Computed values

r2SCAN+rVV10 run on Pb4SbS5 (space group R-3m) finished: computed bandgap energy = 0.00 eV
r2SCAN+rVV10 run on In3YCl6 (space group P21) finished: ΔEf = -1.67 eV atom⁻¹
r2SCAN+rVV10 run on SnLiCl3 (space group P63) finished: ΔEf = -1.54 eV atom⁻¹
r²SCAN run on double perovskite OsCuSr2O6 finished: crystal density = 7.10 g/cm3, decomposition energy (negative if stable) = 8 meV atom⁻¹, cohesive energy (E_coh) = 5.23 eV atom⁻¹, Fermi-level density of states = 0.46 per eV per atom